Computed values

Compound, Functional, Remark, TS Ta···N distance (bond cleavage) [Å], Nitrogen-hydrogen distance in the activated complex (bond being formed) [Å], Magnitude of the imaginary frequency at the transition state in the rigid-slab approximation [cm⁻¹], net Bader charge on the adsorbate in the activated complex [e], ZPE(TS) − ZPE(reactant state) [eV]
reaction Ta((CH3)3CN)(N(CH3)2)N* + H* → Ta((CH3)3CN)N* + HN(CH3)2* on N-terminated ε-TaN(10-11), rev-vdW-DF2, "the saddle is only one stage's, and another may be higher; DFT didn't follow the whole path", 3.43, 1.03, 175, -0.45, 0.11